compound  case  functional  remark  energy above the bulk P42/mnm rutile phase [meV per cation]
freestanding (001)-oriented rutile TiO2 (P42/mnm) film 5 cation layers thick  pristine surface  LDA on r²SCAN+rVV10 geometries  not checked against measurements; these methods wrongly put other TiO2 phases below rutile  1037.2